Calculations on the (101) facet of Ti$_4$TaC$_4$ [C2/m] with r²SCAN yield a workfunction of 3.70 eV.
Calculations on the (10$\bar{1}$1) facet of Mo$_3$S$_3$Br [R$\bar{3}$] with r²SCAN yield a workfunction of 5.19 eV.
Calculations on the (40-3) surface of Sc4Zn [C2/m] with GGA-PBEsol yield a workfunction of 3.25 eV.
With r²SCAN, we obtain for the (101) facet of TcCo$_2$Ga$_4$ [P4/mmm] a workfunction of 4.66 eV.
Calculations on the (100) surface of AuSe4S2Br2 [P-1] with r2SCAN+rVV10 yield a workfunction of 5.35 eV.
With r²SCAN, we obtain for the (0001) facet of Ni$_3$InSn$_2$ [P6/mmm] (ISPIN = 1) a workfunction of 4.65 eV.
Calculations on the (01$\bar{1}$1) facet of La$_2$Sc$_2$O [P$\bar{3}$m1] with r²SCAN yield a workfunction of 2.88 eV.
Calculations on the (010) facet of ScZr$_2$N$_3$ [Immm] with r²SCAN yield a workfunction of 1.93 eV.